Calculated properties

We ran r2SCAN+rVV10 on a surface Ga atom (bonded to 4 O, and to Cl of the adsorbate; 0.3 Å below the adsorbate-free surface's top heavy atom) beside intact adsorbed MoO2Cl2 on clean (010) surface of β-Ga$_{2}$O$_{3}$ (surface concentration Γ = 0.73 nm⁻²) (remark: the surface is metastable, as it has a lower form; at best metastable, as a reacted form is lower) and found that its shortest Ga-O bond distance is 1.80 Å, its Ga-O bond length (max) is 2.19 Å and its gallium–chlorine bond distance to the adsorbate is 2.29 Å.